First-principles data

WC run on ordered Ta₀.₅Nb₀.₅C [R3̄m], (112̄0)-oriented surface, d_slab = 9.4 Å (remark: doubtful: it includes the strain energy of another functional's geometry) finished: surface formation energy = 3.52 J/m^2
rSCAN run on CuO [P4₂/mmc], (1 0 1)-oriented surface, d_slab = 15.1 Å (remark: doubtful: it includes the strain energy of another functional's geometry) finished: surface formation energy = 0.81 J/m^2